* amorphous InGaZnO4 of low density (4.75 g/cm³), In atom (bonded to 5 O and 1 H; to 5 O without the defect; 1.90 Å from the defect) at interstitial H (charge -1; as H on metal; nearest metals Zn at 1.7 Å, In at 1.9 Å, In at 3.4 Å, Zn at 3.5 Å and Ga at 3.5 Å): LAK on r2SCAN geometries (remark: such values missed their lab check, which had only other elements; a learned potential made the glass; usually not the lowest form at this charge; includes a lasting rearrangement of the glass) quadrupole coupling constant C_Q of ¹¹⁵In 310 MHz